Computed values

1. gaseous CaO, name: calcium monoxide: ωB97M-V//ωB97X-D3(BJ) Ca 4s component of the MO hosting the attached electron after geometry relaxation of the anion 63 %, added-electron orbital character not attributable to occupied free-atom shells (geometry-optimized anion) 32 %, root-mean-square orbital radius r_rms of the excess electron (relaxed anion) 3.2 Å